BiSbTe3 [P2/m], Si on Sb's site, an ordered alloy; r²SCAN+rVV10; nearest-neighbour Si–Te distance, charge state +1: 2.55 Å; silicon displacement from the lattice site in the +1 charge state: 0.76 Å; nearest-neighbour Si–Te distance, charge state -1: 2.78 Å; silicon displacement from the lattice site in the -1 charge state: 0.02 Å